Within r2SCAN, Ti5Si3C (space group P6_3/mcm) is found to have a bulk elastic modulus of 161 GPa.